First-principles data

When the magnesium–boron complex (MgSi–BC) in 4H-silicon carbide (most stable geometry for each charge state) is calculated with r²SCAN (remark: not checked against measurements), the lowest principal value of the elastic dipole (positive if it expands the crystal) (charge -1, Fermi level at the valence band top) is 5.4 eV, the middle principal value of the elastic dipole (positive if it expands the crystal) (charge -1, Fermi level at the valence band top) is 19.1 eV and the highest principal value of the elastic dipole (positive if it expands the crystal) (charge -1, Fermi level at the valence band top) is 24.1 eV.

When Cd on Ga's site next to Fe on Ga's site in wurtzite GaN in P63mc (in its lowest form at each charge) is calculated with DD-r2SCAN (remark: the spin is unsure; not checked against measurements), the lowest principal value of the elastic dipole (positive if it expands the crystal) (charge +1, Fermi level at the valence band top) is 8.3 eV, the middle principal value of the elastic dipole (positive if it expands the crystal) (charge +1, Fermi level at the valence band top) is 11.6 eV and the highest principal value of the elastic dipole (positive if it expands the crystal) (charge +1, Fermi level at the valence band top) is 15.0 eV.

When the copper–calcium complex (Cu_i–Ca_Hf) in monoclinic hafnium oxide (most stable geometry for each charge state) is calculated with HSE (remark: not checked against measurements), the lowest principal value of the elastic dipole (positive if it expands the crystal) (charge -1, Fermi level at the valence band top) is 12.7 eV, the middle principal value of the elastic dipole (positive if it expands the crystal) (charge -1, Fermi level at the valence band top) is 18.9 eV and the highest principal value of the elastic dipole (positive if it expands the crystal) (charge -1, Fermi level at the valence band top) is 21.0 eV.